| formula | space group | case | theory | remark | result | experiment |
|---|---|---|---|---|---|---|
| Ba2 O6 Sc1 Ta1 | No. 123 | -1.5% strain along the [001] axis, no transverse cell relaxation | GGA-PBEsol | doubtful | direction-averaged optical dielectric constant 5.189; orientationally averaged refractive index in the long-wavelength limit 2.278 | - |
| Cs2 F6 Pb1 | No. 225 | - | GGA-PBEsol | - | direction-averaged optical dielectric constant 2.244; orientationally averaged refractive index in the long-wavelength limit 1.498; linear birefringence (e-ray index minus o-ray index) 0.000; lowest q = 0 optical phonon frequency ν_opt (minus sign if imaginary) -29.63 cm-1 | - |
| Cs1 Ge1 H1 | No. 11 | - | GGA-PBEsol | doubtful | direction-averaged optical dielectric constant 8.498; orientationally averaged refractive index in the long-wavelength limit 2.915 | - |
| Bi1 Na1 O6 Pb2 | No. 12 | - | GGA-PBEsol | doubtful | direction-averaged optical dielectric constant 7.752; orientationally averaged refractive index in the long-wavelength limit 2.784 | - |
| Li3 N1 | No. 191 | - | LDA | - | direction-averaged optical dielectric constant 5.763; orientationally averaged refractive index in the long-wavelength limit 2.401 | refractive index 2.12 (at 589 nm, only one index listed) |
| Ba2GaNbO6 | P4/mmm | - | GGA-PBEsol | doubtful | direction-averaged optical dielectric constant 5.513; orientationally averaged refractive index in the long-wavelength limit 2.348 | - |
| Cu2 S2 Sr1 | No. 139 | - | GGA-PBEsol | doubtful | direction-averaged optical dielectric constant 9.576; orientationally averaged refractive index in the long-wavelength limit 3.095 | - |
| Cs2 I6 Po1 | No. 225 | - | r²SCAN | - | direction-averaged optical dielectric constant 4.490; orientationally averaged refractive index in the long-wavelength limit 2.119; linear birefringence (e-ray index minus o-ray index) 0.000 | - |
| double perovskite Cs2AgAuCl6 | No. 139 | uniaxial [001] strain of +2.4% | GGA-PBEsol | doubtful | direction-averaged optical dielectric constant 9.218; orientationally averaged refractive index in the long-wavelength limit 3.036 | - |
| Mn4Si7 | P-4c2 | +1.6% uniaxial strain along [001], other dimensions held | GGA-PBEsol | doubtful | direction-averaged optical dielectric constant 27.00; orientationally averaged refractive index in the long-wavelength limit 5.196 | - |
| Mg1 Na1 Sb1 | No. 129 | uniaxial [110] strain of -1% | GGA-PBEsol | doubtful | direction-averaged optical dielectric constant 9.444; orientationally averaged refractive index in the long-wavelength limit 3.073 | - |
| Li2ThAs2 | P-3m1 | - | GGA-PBEsol | doubtful | direction-averaged optical dielectric constant 11.91; orientationally averaged refractive index in the long-wavelength limit 3.452 | - |
| O4 Pt1 Sr2 | No. 65 | - | GGA-PBEsol | doubtful | direction-averaged optical dielectric constant 4.345; orientationally averaged refractive index in the long-wavelength limit 2.085 | - |
| Sn3Si2GeN8 | Cm | - | GGA-PBEsol | doubtful | direction-averaged optical dielectric constant 7.040; orientationally averaged refractive index in the long-wavelength limit 2.653 | - |
| Br2 I2 Rb2 Sn1 | No. 139 | - | GGA-PBEsol | doubtful | direction-averaged optical dielectric constant 7.058; orientationally averaged refractive index in the long-wavelength limit 2.657 | - |
| B1 Ga1 In1 N4 Sc1 | No. 6 | - | AK13 | - | direction-averaged optical dielectric constant 6.320; orientationally averaged refractive index in the long-wavelength limit 2.514 | - |